{"formula": "adsorbate-free Mo (110) facet", "case": "surface Mo atom (bonded to H and 10 Mo, and to Si of the adsorbate; level with the adsorbate-free surface's top heavy atom; one of 2 alike) beside reacted SiH2(NHtBu)2 (split into C8H21N2Si (on Mo) and H (on Mo)), coverage 0.65 per nm²", "xc": "PBEsol ΔSCF on r2SCAN+rVV10 geometries", "remark": "its lab check passed, but had no case like this; other products may be lower", "core-level Mo 3d5/2 binding energy (from the Fermi level, calibrated to one measured line) [eV]": 227.52, "core-level Mo 3d5/2 binding-energy shift (relative to the substrate's own line) [eV]": -0.38}